First-principles data

- CaMgAuSi2 in I-4m2: r2SCAN+rVV10 electronic DOS in a window of about ±0.2 eV centered on the Fermi energy 0.196 states/eV per atom
- V2CrMo in P4/mmm, no. 123: DFT-PBEsol electronic DOS in a window of about ±0.2 eV centered on the Fermi energy 0.820 states/eV per atom, average Fermi velocity 5.233 10⁵ m/s
- Re2MoTe6 in C2/m, no. 12: DFT (LDA) electronic DOS in a window of about ±0.2 eV centered on the Fermi energy 0.622 states/eV per atom
- Ba2Pt3CuSn4 in P-4m2, no. 115, under 1.5 GPa: DFT-r2SCAN electronic DOS in a window of about ±0.2 eV centered on the Fermi energy 0.469 states/eV per atom
- Sc4PdCu2Ga in R-3m, no. 166, +1% (11-20) biaxial strain, out-of-plane dimension fixed: DFT-r2SCAN electronic DOS in a window of about ±0.2 eV centered on the Fermi energy 0.678 states/eV per atom, E_strain 2.288 meV atom⁻¹, average of the two in-plane principal stresses (tension taken as positive) 2.190 GPa
- Ti4NbGa3 in I4/mmm, no. 139: DFT-r2SCAN electronic DOS in a window of about ±0.2 eV centered on the Fermi energy 0.449 states/eV per atom
- WNiP in P-62m, no. 189: DFT-r2SCAN electronic DOS in a window of about ±0.2 eV centered on the Fermi energy 0.673 states/eV per atom
- RhCu2Al4 in Cmmm, no. 65: optB86b-vdW electronic DOS in a window of about ±0.2 eV centered on the Fermi energy 0.244 states/eV per atom
- Hf2VS2Se4 in Cm: r2SCAN+SOC electronic DOS in a window of about ±0.2 eV centered on the Fermi energy 0.361 states/eV per atom, largest on-site spin moment 1.433 μB, largest magnitude of the atomic orbital moment μL 0.021 μB
- Sr4CuAg3Zn2 in Cm, no. 8, +2% (001) biaxial strain, out-of-plane dimension fixed: DFT-r2SCAN electronic DOS in a window of about ±0.2 eV centered on the Fermi energy 0.482 states/eV per atom, E_strain 5.437 meV atom⁻¹, average of the two in-plane principal stresses (tension taken as positive) 1.513 GPa
- TiNi3 in Pmmn, no. 59, under 15 GPa: DFT-HSE06 (remark: doubtful: the average over energy may be far from the value at the Fermi level itself, and can even change the other way) electronic DOS in a window of about ±0.2 eV centered on the Fermi energy 0.243 states/eV per atom
- TiPdNi2Ge2 in P4mm, no. 99: MN15-L electronic DOS in a window of about ±0.2 eV centered on the Fermi energy 0.658 states/eV per atom, spin polarisation in the vicinity of the Fermi level -22.90 %, largest on-site spin moment 0.549 μB
- NbMo in R-3m, no. 166: PBEsol+SOC electronic DOS in a window of about ±0.2 eV centered on the Fermi energy 0.893 states/eV per atom, average Fermi velocity 5.803 10⁵ m/s
- Nb3Ni2 in P6_3/mmc, no. 194: DFT-HSE06 electronic DOS in a window of about ±0.2 eV centered on the Fermi energy 0.731 states/eV per atom
- Ni2SSe2 in R-3m, no. 166: DFT (LDA) electronic DOS in a window of about ±0.2 eV centered on the Fermi energy 0.639 states/eV per atom
- NiPSiO in Pmc2_1, no. 26: DFT-PBEsol electronic DOS in a window of about ±0.2 eV centered on the Fermi energy 0.329 states/eV per atom
- Ca6Cd2N in Fm-3m, no. 225, +1% equibiaxial strain in (111): r2SCAN+SOC electronic DOS in a window of about ±0.2 eV centered on the Fermi energy 0.711 states/eV per atom
- InGaNSb in P3m1: DFT-r2SCAN (remark: doubtful: the k-mesh, or the interpolation on it, may be too coarse) electronic DOS in a window of about ±0.2 eV centered on the Fermi energy 0.275 states/eV per atom
- Hf3Zr3GeSi2 in P-62m, no. 189: mBEEF (remark: doubtful) electronic DOS in a window of about ±0.2 eV centered on the Fermi energy 0.539 states/eV per atom
- MnFe4Pd2Ni in P4/mmm, no. 123, -1.2% strain applied along the [100] axis: MGGAC electronic DOS in a window of about ±0.2 eV centered on the Fermi energy 0.633 states/eV per atom, spin polarisation in the vicinity of the Fermi level -59.10 %, largest on-site spin moment 3.635 μB
- In3Al2P5 in C2/m, +2.4% biaxial strain in the (001) plane, other dimensions held: DFT (LDA) electronic DOS in a window of about ±0.2 eV centered on the Fermi energy 0.496 states/eV per atom
- Ca2TeSeS2 in Pmm2: MS-PBEl electronic DOS in a window of about ±0.2 eV centered on the Fermi energy 0.317 states/eV per atom
- Co2Ga3 in P-3m1, no. 164, +1% strain applied along the [0001] axis: DFT-PBEsol electronic DOS in a window of about ±0.2 eV centered on the Fermi energy 0.839 states/eV per atom, E_strain 1.143 meV atom⁻¹, applied uniaxial stress (σ > 0 for tension) 2.787 GPa
- Y2NiPdSi in Imm2: r2SCAN+rVV10 electronic DOS in a window of about ±0.2 eV centered on the Fermi energy 0.688 states/eV per atom